First-principles data

1. MgCdZn$_4$Se$_4$STe in P1: DFT (PBEsol) hole effective mass (harmonic mean over directions) 0.296 mₑ, isotropic shear modulus μ (Hill approximation) 21.97 GPa, isotropic Young's modulus in the Voigt–Reuss–Hill (VRH) scheme 58.51 GPa, max. Γ phonon freq. (computed cell) 338.4 cm^-1, mixing energy relative to Mg$_2$Zn$_4$Se$_4$STe and Cd$_2$Zn$_4$Se$_4$STe in the P1 structure 3.544 meV atom⁻¹, Poisson's ratio (Hill) 0.332
2. MgAs$_2$O$_6$ in P-31m: DFT (r2SCAN) (remark: doubtful: two programs disagree under PBEsol) hole effective mass (harmonic mean over directions) 3.060 mₑ